Calculated properties

monoclinic BaAg2SiTe2Se2 in No. 5 | r2SCAN+rVV10 | single-crystal elastic constant C11: 41.2 GPa | single-crystal elastic constant C12: 23.6 GPa | single-crystal elastic constant C13: 14.5 GPa | single-crystal elastic constant C22: 81.7 GPa | single-crystal elastic constant C23: 37.6 GPa | single-crystal elastic constant C33: 51.1 GPa
rhombohedral Sr3IrO6 in No. 148 | r2SCAN | single-crystal elastic constant C11: 162 GPa | single-crystal elastic constant C12: 71.8 GPa | single-crystal elastic constant C13: 78.1 GPa | single-crystal elastic constant C33: 125 GPa | single-crystal elastic constant C44: 30.1 GPa | single-crystal elastic constant C14: 0.3 GPa
orthorhombic CrNiPt3 in No. 63 | r2SCAN | single-crystal elastic constant C11: 326 GPa | single-crystal elastic constant C12: 166 GPa | single-crystal elastic constant C13: 191 GPa | single-crystal elastic constant C22: 316 GPa | single-crystal elastic constant C23: 170 GPa | single-crystal elastic constant C33: 329 GPa
monoclinic Sr8PdCu2 in No. 12 | r2SCAN+rVV10 | single-crystal elastic constant C46: 0.1 GPa
orthorhombic Ca3ZnO4 in No. 31 | r2SCAN | single-crystal elastic constant C44: 57.0 GPa | single-crystal elastic constant C55: 57.8 GPa | single-crystal elastic constant C66: 11.5 GPa
tetragonal BaCuGe3 in No. 107 | r2SCAN | single-crystal elastic constant C11: 112 GPa | single-crystal elastic constant C12: 52.8 GPa | single-crystal elastic constant C13: 38.2 GPa | single-crystal elastic constant C33: 109 GPa | single-crystal elastic constant C44: 51.3 GPa | single-crystal elastic constant C66: 39.8 GPa
tetragonal ScMnSb2 in No. 129 | r2SCAN | single-crystal elastic constant C11: 121 GPa | single-crystal elastic constant C12: 61.5 GPa | single-crystal elastic constant C13: 36.9 GPa | single-crystal elastic constant C33: 106 GPa | single-crystal elastic constant C44: 36.2 GPa | single-crystal elastic constant C66: 55.5 GPa
monoclinic BaPd(PO4)2 in No. 12 | r2SCAN | single-crystal elastic constant C46: -10.2 GPa